Simulation summary

With r2SCAN+rVV10, we obtain for Au2GeSeS2 [Cmc21] a magnetization M of 0.0 μB per atom.
Calculations on Zr3Te2S4 [P3m1] with r2SCAN+rVV10 yield a magnetization M of 0.0 μB per atom.
With rev-vdW-DF2, we obtain for rock salt LaSb a magnetization M of 0.0 μB per atom.
Calculations on Co₈Ge [I4/mmm] with DFT-r2SCAN yield a magnetization M of 1.6 μB per atom.